{"formula": "SiO2 (silicon(IV) oxide)", "sg": "I-43m, No. 217", "case": "(100) slab, top layer half a layer of O, then O, from the bulk band edges", "xc": "r2SCAN meta-GGA", "electron affinity [eV]": 3.5, "expt.": "SiO2 (amorphous): electron affinity = 0.9 eV (298 K)"}
{"formula": "Y6IrI10", "sg": "P-1, No. 2", "case": "(011) slab, top layer I, then I (out of YI), I, Y (out of YI), Y and Y, from the bulk band edges", "xc": "HSE06 hybrid DFT", "electron affinity [eV]": 3.7}
{"formula": "BaSe3 (barium triselenide)", "sg": "P-42_1m, No. 113", "case": "(100) slab, top layer Se, then BaSe, from the bulk band edges", "xc": "r2SCAN+rVV10", "electron affinity [eV]": 4.3}
{"formula": "y-YPS", "case": "(12-1) slab, top layer 2 O, then 2 O and O, from the bulk band edges", "xc": "r2SCAN meta-GGA", "electron affinity [eV]": 2.8}
{"formula": "Cu2CdSnTe3Se", "sg": "Cm, No. 8", "case": "(110) slab, top layer half a layer of Cd, then Te, from the bulk band edges", "xc": "r2SCAN+rVV10", "electron affinity [eV]": 4.7}
{"formula": "TbFe3(BO3)4 (terbium ferroborate)", "sg": "R32, No. 155", "case": "(01-12) slab, top layer O, then FeBO (out of TbFeB2O2), O and O, from the bulk band edges", "xc": "HSE06 hybrid DFT", "remark": "4f levels left out", "electron affinity [eV]": 4.1}
{"formula": "anti-Ruddlesden-Popper Ca4Sb2O", "case": "(101) slab, top layer half a layer of CaO, then Ca, from the bulk band edges", "xc": "HSE06 hybrid DFT", "electron affinity [eV]": 1.5}
{"formula": "Y3ScO6", "sg": "R-3, No. 148", "case": "(21-34) slab, top layer YO, then YO and O, from the bulk band edges", "xc": "r2SCAN meta-GGA", "electron affinity [eV]": 0.3}
{"formula": "In3GaSb4", "sg": "P-43m", "case": "(210) surface, ending in Sb over 2 In, from the bulk band edges", "xc": "HSE06 hybrid DFT", "electron affinity [eV]": 4.0}
{"formula": "HfGe2O6", "sg": "C2/c, No. 15", "case": "(100) slab, top layer O, then O and Ge, from the bulk band edges", "xc": "r2SCAN meta-GGA", "electron affinity [eV]": 3.7}
{"formula": "MnSn4Te5", "sg": "I4, No. 79", "case": "(100) slab, top layer Sn, then Te, from the bulk band edges", "xc": "HSE06 hybrid DFT", "electron affinity [eV]": 3.9}
{"formula": "C10H15CaNO9P2", "sg": "P-1", "case": "(001) surface, ending in H over O, from the bulk band edges", "xc": "HSE06 hybrid DFT", "electron affinity [eV]": 2.8}